DFT results

We ran PBEsol on CaYZn (space group I4mm) and found that its Debye temperature derived from elastic moduli is 264.0 K.
We ran PET-OMat-S (machine-learned potential) on CaCoMnGe2 (space group I-4m2, No. 119) (+1.5% biaxial (001) strain at constant perpendicular cell length) and found that its lowest zone-centre optic mode frequency (negative when imaginary) is 102.8 cm-1.
When Na2PdH6 (space group Fm-3m, No. 225) (ε = +3% along [001], all other strain components zero) is calculated with LDA, the direction-averaged optical dielectric constant is 3.580, the mean long-wavelength refractive index is 1.892 and the birefringence Δn (n_e − n_o) is -0.002.
When Mg4VSbAs6 (space group Cm) (on the lattice of Mg4VPAs6) is calculated with PBEsol (remark: without LO-TO splitting), the highest Γ-point phonon frequency is 363 cm-1.
When Ru7Rh2 (space group P-31m, No. 162) is calculated with HSE06 (remark: without LO-TO splitting), the highest Γ-point phonon frequency is 245 cm-1.
Measurements on Cu2ZnSiSe4 (Pmn21) find a band gap of 2.2 eV (wurtz-stannite, indirect, E parallel to c, extrapolated to 0 K). We ran DD-RSH-CAM on Cu2ZnSiSe4 (space group Pmn21) and found that its calculated band gap is 2.2 eV.
We ran rVV10 on HfZr3SeTe7 (space group Pm) (remark: without LO-TO splitting) and found that its highest Γ-point phonon frequency is 211 cm-1.
We ran PBEsol on BeSiAs2 (space group Pna21, No. 33) (remark: doubtful) and found that its static relative permittivity is 12.
When TiNbMoCu (space group F-43m) is calculated with WC, the N(E) within ~0.2 eV of E_F is 1.006 states/eV per atom and the ⟨v_F⟩ is 3.369 10⁵ m/s.
We ran PET-OMat-S (machine-learned potential) on In5N2P2As (space group R3m, No. 160) and found that its bulk modulus is 68 GPa.
When ordered SnS0.4Se0.6 (space group I4/mmm, No. 139) is calculated with vdW-DF2, the mean atomic volume is 30 Å³/atom.
We ran PBEsol on Mg2Hg4Se5S (space group Cm, No. 8) (-0.75% isotropic strain within the (100) plane) (remark: without LO-TO splitting) and found that its highest Γ-point phonon frequency is 341 cm-1.